DFT results

We ran r2SCAN+rVV10 and r2SCAN on NH4In(C2O4)2·2H2O (P6222) and found that its strongest Raman line is 3567 cm-1, its strongest Raman line percent of area is 13, its strongest Raman line efficiency is 38 ×10⁻⁹ per cm per sr, its total Raman efficiency is 280 ×10⁻⁹ per cm per sr and its mean electronic permittivity is 2.30.
When holes in Ba3CaGe2 (Ibam) is calculated with r2SCAN + spin-orbit coupling (remark: The undoped crystal's own electrons and holes change the coefficient by 10 μV/K or more up to 10¹⁸ per cm³ at 300 K, up to 10¹⁹ at 600 K and up to 10²⁰ at 900 K, and the second set's often at heavier doping and lower temperature too. Those values, of which some even have their sign reversed, hang on the gap, and on giving electrons and holes the same relaxation time. r2SCAN usually makes a gap too narrow. HSE06 gives these bands a gap of 0.33 eV), the highest power factor over relaxation time (with a coefficient of at least 100 microvolt per K, 300 K) is 5.8 ×10¹⁰ W/(m K² s).
We ran r²SCAN on Al1 Ga3 P4 (I-42m) and found that its thermal expansion at 300 K (a) is 5.0 ppm/K, its thermal expansion at 300 K (b) is 5.0 ppm/K and its thermal expansion at 300 K (c) is 4.6 ppm/K.
We ran r2SCAN+rVV10 on InSbTe3 (R3m) (at 300 K) and found that its median free path (heat carriers) is 10 nm, its median speed (heat carriers) is 1.4 km/s and its median lifetime (heat carriers) is 6.3 ps.
When F3 Na2 O4 S1 V1 (P-1) is calculated with r2SCAN+U and HSE06, the electronic permittivity is 2.31, the ionic permittivity is 3.88, the refractive index is 1.52, the birefringence is 0.070, the reflectance below the gap is 0.042 and the electronic polarisability is 9.92 Å³ per formula unit.
When Cu6 Nb1 S8 Ta1 (P-4m2) is calculated with r2SCAN + spin-orbit coupling, the undoped conductivity over relaxation time (900 K) is 0.00010 ×10¹⁸ per Ω m s.
We ran r²SCAN on the Ag 3d core level of Ag3AsS4 (Pmn21) (reference: silver, in space group 225) and found that its binding energy from the valence band top is 367.38 eV, its binding energy shift is -0.92 eV, its initial state part of the shift is -1.72 eV and its screening part of the shift is 0.80 eV.
We ran r2SCAN+rVV10 on W7MoSe16 (P-6m2) (at 300 K) and found that its cubic forces at classical thermal displacements percent of harmonic is 12 and its four phonon percent of heat carrying phonons scattering is 2.
When conduction electrons in In1 Se3 Sn1 (P-1) is calculated with HSE06 + spin-orbit coupling, the Seebeck coefficient at 900 K (doping 1e+18 per cm³) is 4 μV/K, the Seebeck coefficient at 900 K (doping 1e+19 per cm³) is 4 μV/K, the Seebeck coefficient at 900 K (doping 1e+20 per cm³) is 3 μV/K and the Seebeck coefficient at 900 K (doping 1e+21 per cm³) is -6 μV/K.
When Bi4 O11 V2 (Cm) is calculated with r²SCAN, the spontaneous polarisation is 69.1 μC/cm², the switching barrier upper bound is 52.8 meV/atom, the polar well depth upper bound is 52.8 meV/atom, the ideal switching field upper bound is 13.4 MV/cm and the non-polar reference's energy above the crystal is 52.8 meV/atom.
When p-type transport in Ag1 Ge1 In1 Te4 (I-4) is calculated with r2SCAN + spin-orbit coupling (remark: The undoped crystal's own electrons and holes change the coefficient by 10 μV/K or more up to 10¹⁸ per cm³ at 900 K, and the second set's often at heavier doping and lower temperature too. Those values hang on the gap, and on giving electrons and holes the same relaxation time. r2SCAN usually makes a gap too narrow. HSE06 gives these bands a gap of 1.10 eV), the Seebeck coefficient at 900 K (doping 1e+18 per cm³) is 306 μV/K, the Seebeck coefficient at 900 K (doping 1e+19 per cm³) is 422 μV/K, the Seebeck coefficient at 900 K (doping 1e+20 per cm³) is 245 μV/K and the Seebeck coefficient at 900 K (doping 1e+21 per cm³) is 103 μV/K.
We ran r2SCAN + spin-orbit coupling on conduction electrons in O8 Sr3 V2 (R-3m) and found that its highest power factor over relaxation time (300 K) is 14 ×10¹⁰ W/(m K² s), its highest power factor over relaxation time (600 K) is 20 ×10¹⁰ W/(m K² s) and its highest power factor over relaxation time (900 K) is 20 ×10¹⁰ W/(m K² s).